DFT results

According to PBEsol, Hf5Se3Zr [R3, #146] (using the Hf5ZrS3 cell parameters) has a DOS within ~0.2 eV of EF of 0.277 states/eV per atom, a modulus of rigidity (Hill average) of 51.54 GPa, a Young's modulus E in the Hill approximation of 140.5 GPa, a C11 of 216.7 GPa, a C12 of 122.1 GPa and a C13 of 154.5 GPa.